Computed values

compound  system  functional  remark  result
amorphous InGaZnO4 of low density (4.75 g/cm³)  metal with the most spin at an O vacancy (charge +1)  HSE06 on r2SCAN geometries  not checked against measurements; a learned potential made the glass; this method's Ga and In couplings were 30 to 70% too small in two measured radicals; the isotropic part lacks core polarization; such forms are almost never the stable ones; some sites may ionize in a larger cell  ¹¹⁵In isotropic hfc, average over 22 sites occupied by In 3739 MHz; minimum isotropic ¹¹⁵In hyperfine coupling constant among 22 sites where that atom is In 1763 MHz; ¹¹⁵In isotropic hyperfine constant A_iso (highest of the 22 sites at which that atom is In) 7194 MHz; variation (1σ) of the isotropic hyperfine coupling constant of the ¹¹⁵In nucleus over 22 sites where that metal is In 1627 MHz; isotropic ¹¹⁵In hyperfine coupling, mean over the 7 sites where it's bonded to 3 O 4758 MHz; isotropic ¹¹⁵In hyperfine coupling, mean over the 13 sites where it's bonded to 4 O 3169 MHz
amorphous In-Ga-Zn oxide (In:Ga:Zn = 3:2:1)  In atom (neighbours O at 2.13, 2.15, 2.16, 2.17, 2.18 and 2.42 Å; nearest metal Ga at 2.86 Å; 5.12 Å from the defect) at an O vacancy with one H 3.4 Å away (charge 0; as H on metal; the missing O was bonded to 1 Ga and 3 Zn; the metals nearest to the vacant site are Zn at 1.7 Å, Ga at 1.8 Å, Zn at 2.0 Å, In at 3.2 Å and Ga at 3.5 Å)  LAK on r2SCAN geometries  not checked against measurements; a learned potential made the glass; the isotropic part lacks core polarization; this form is never the stable one in HSE06  ¹¹⁵In isotropic hyperfine coupling constant 43.6 MHz; weakest principal hyperfine coupling to the indium-115 nucleus 39.6 MHz; second-strongest principal hyperfine coupling to the indium-115 nucleus 40.1 MHz; ¹¹⁵In hyperfine interaction along the principal axis of strongest coupling 51.1 MHz